DFT results

Within r2SCAN, FeLuC2 (Amm2) is found to have an average volume per atom of 11.6 Å³/atom.
Within r2SCAN, SrCaNp2O8 (P2/c) is found to have an effective mass of holes in the b direction of 7.1 m0 and a c-axis hole effective mass of 9.2 m0.
AuRh2La2Si3 (Amm2) was studied in r2SCAN, where its ε2 at 0.5 eV excluding the intraband (Drude) term equals 51, its ε2 at 0.75 eV excluding the intraband (Drude) term equals 24, its ε2 at 1 eV excluding the intraband (Drude) term equals 21, its ε2 at 1.25 eV excluding the intraband (Drude) term equals 23, its ε2 at 1.5 eV excluding the intraband (Drude) term equals 18 and its ε2 at 2 eV excluding the intraband (Drude) term equals 13.
Pd5LaGe2 (Immm) was studied in r2SCAN, where its width of the hyperbolic frequency range equals 0.00 eV and its mean imaginary part of the interband dielectric function from 800 to 2500 nm equals 39.